DFT results

| crystal | symmetry | theory | remark | ΔE_mix vs. Fm3̄m SnTe and Fm3̄m SnSe [meV atom⁻¹] |
|---|---|---|---|---|
| Sn2TeSe | P4/mmm | WC | doubtful: it includes the strain energy of another functional's geometry | 31.85 |